DFT results

* HfPtSe₄ (P2/m), ε_biax = +1% in the (100) plane: r2SCAN+D3(BJ) largest Hf–ligand distance in the first coordination shell 2.674 angstrom, out-of-plane strain normal to (100) -0.897 %
* o-HfO₂ (Pca2₁), -0.8% [010] uniaxial strain: DFT-PBEsol largest Hf–ligand distance in the first coordination shell 2.212 angstrom, strain averaged over the two transverse directions 0.232 %
* Ti3Hf2C2N3 (Imm2), -1% biaxial strain in the (001) plane: DFT-r2SCAN largest Hf–ligand distance in the first coordination shell 2.313 angstrom, out-of-plane strain normal to (001) 0.541 %
* HfZrTi2O8 (C222), -1.5% uniaxial strain along [010]: DFT-r2SCAN largest Hf–ligand distance in the first coordination shell 2.133 angstrom, strain averaged over the two transverse directions 0.458 %
* Hf₂NiCu (Amm2), ε_biax = -0.8% in the (010) plane: DFT-PBEsol largest Hf–ligand distance in the first coordination shell 2.721 angstrom
* WHfSi₂O₈ (Imm2), ε_biax = +2% in the (001) plane: DFT-r2SCAN largest Hf–ligand distance in the first coordination shell 2.176 angstrom, out-of-plane strain normal to (001) -1.024 %
* HfSnS₂Se₂ (Pm), -1% [001] uniaxial strain: PBE+D3(BJ) largest Hf–ligand distance in the first coordination shell 2.735 angstrom, strain averaged over the two transverse directions 0.258 %
* HfZr3O8 (Amm2), +0.75% biaxial strain in the (001) plane: DFT-PBE largest Hf–ligand distance in the first coordination shell 2.074 angstrom, out-of-plane strain normal to (001) -0.296 %
* HfSiO4 (P21), -3% biaxial strain in the (001) plane: DFT-PBEsol largest Hf–ligand distance in the first coordination shell 1.945 angstrom, out-of-plane strain normal to (001) -0.093 %
* HfZr2TiO8 (P2/m), +2% biaxial strain in the (001) plane: DFT-r2SCAN largest Hf–ligand distance in the first coordination shell 2.097 angstrom, out-of-plane strain normal to (001) -2.470 %
* Hf₃TiO₈ (P2/m), at p = 1.5 GPa: DFT-r2SCAN largest Hf–ligand distance in the first coordination shell 2.076 angstrom, volumetric change -0.639 %
* Hf₃ZrN₂ (Amm2), +2.4% [001] uniaxial strain: DFT-PBEsol largest Hf–ligand distance in the first coordination shell 2.265 angstrom, strain averaged over the two transverse directions -0.495 %
* Hf₃ZrO₈ (Amm2): DFT-PBE largest Hf–ligand distance in the first coordination shell 2.065 angstrom
* Hf2VCN2 (Imm2): DFT-r2SCAN (remark: not the ground state; doubtful) largest Hf–ligand distance in the first coordination shell 2.244 angstrom
* HfNb3Si4 (Pm), +2.4% uniaxial strain along [100]: DFT-PBE largest Hf–ligand distance in the first coordination shell 2.867 angstrom, strain averaged over the two transverse directions -0.683 %
* HfPtS₂Se₂ (Pm), -2% [010] uniaxial strain: PBE+D3(BJ) largest Hf–ligand distance in the first coordination shell 2.708 angstrom
* HfGeSi₂O₈ (Pm), ε_biax = -1.5% in the (010) plane: DFT-PBEsol largest Hf–ligand distance in the first coordination shell 2.066 angstrom, out-of-plane strain normal to (010) 1.027 %
* HfTi₃Si₄ (Pmmm), ε_biax = -0.5% in the (010) plane: DFT-PBEsol largest Hf–ligand distance in the first coordination shell 2.889 angstrom, out-of-plane strain normal to (010) 0.596 %
* HfZr2VN4 (Pmm2), -1.2% uniaxial strain along [010]: DFT-PBE largest Hf–ligand distance in the first coordination shell 2.255 angstrom, strain averaged over the two transverse directions 0.204 %
* HfGeSi4N8 (Pm), +1.2% biaxial strain in the (001) plane: DFT-PBEsol largest Hf–ligand distance in the first coordination shell 2.020 angstrom, out-of-plane strain normal to (001) -0.835 %
* HfZrTi₂N₂ (P2₁), ε_biax = -3.6% in the (010) plane: DFT-PBE largest Hf–ligand distance in the first coordination shell 2.247 angstrom, out-of-plane strain normal to (010) 4.602 %
* SrHfRu₄Si₄ (C2/m), ε_biax = +1.6% in the (010) plane: DFT-PBEsol largest Hf–ligand distance in the first coordination shell 3.538 angstrom, out-of-plane strain normal to (010) -1.473 %
* HfWO5 (Pmn21), +0.5% biaxial strain in the (010) plane: DFT-PBEsol largest Hf–ligand distance in the first coordination shell 2.134 angstrom, out-of-plane strain normal to (010) -0.253 %
* HfNbSn2S8 (Cm), +1% biaxial strain in the (100) plane: PBE+D3(BJ) largest Hf–ligand distance in the first coordination shell 2.592 angstrom, out-of-plane strain normal to (100) -0.668 %
* HfSn₃O₈ (P2/m), ε_biax = +2.4% in the (001) plane: DFT-PBEsol largest Hf–ligand distance in the first coordination shell 2.090 angstrom, out-of-plane strain normal to (001) -3.092 %
* Hf₄TiC₅ (Immm), ε_biax = -1.6% in the (100) plane: DFT-r2SCAN largest Hf–ligand distance in the first coordination shell 2.308 angstrom, out-of-plane strain normal to (100) 0.757 %
* Hf₂TiMoSi₂ (P2₁/m), ε_biax = +1.2% in the (010) plane: DFT-PBE largest Hf–ligand distance in the first coordination shell 3.113 angstrom, out-of-plane strain normal to (010) -1.285 %
* HfSi₂O₆ (C222): DFT (LDA) largest Hf–ligand distance in the first coordination shell 1.917 angstrom
* HfTiO₄ (Pmc2₁): DFT-r2SCAN largest Hf–ligand distance in the first coordination shell 2.128 angstrom
* Hf2Zr3VN6 (C2), -3% uniaxial strain along [010]: DFT-r2SCAN largest Hf–ligand distance in the first coordination shell 2.255 angstrom, strain averaged over the two transverse directions 0.852 %
* Hf₃Ti₃N₄O₆ (Cm), ε_biax = +2.4% in the (001) plane: DFT-r2SCAN largest Hf–ligand distance in the first coordination shell 2.202 angstrom, out-of-plane strain normal to (001) -1.473 %
* HfSnO₄ (Cmmm): DFT-PBEsol largest Hf–ligand distance in the first coordination shell 2.092 angstrom